compound, symmetry, method, Bader partial charge averaged over Ag sites [e], Bader partial charge averaged over Y sites [e], Bader partial charge averaged over Si sites [e], Bader partial charge averaged over Se sites [e]
hexagonal Y₃AgSiSe₇, #173, r2SCAN meta-GGA, 0.12, 1.98, 2.22, -1.19